First-principles data

According to RPBE//rev-vdW-DF2, Ta(CH3)Cl adsorbed on the Al-terminated Al3Ta(110) surface (remark: the same calculation in rev-vdW-DF2 missed its lab check) has a formation energy (reference phases: Ta(s), CH4(g), HCl(g), H2(g)) of 0.19 eV.

At the r²SCAN+rVV10 level, the reaction Ga(hfac)* + F* + Hhfac(g) → Ga(hfac)2* + HF(g) at a top Ga atom (originally bonded to 3 F and 2 O) on (010) surface of fluorinated β-Ga2O3, 11.6 F atoms/nm² (surface area of 1.37 nm² per cell) (remark: not checked against measurements; a state may be metastable; the surface is metastable, as it has a lower form) shows a reaction energy of the ligand's uptake of 0.28 eV.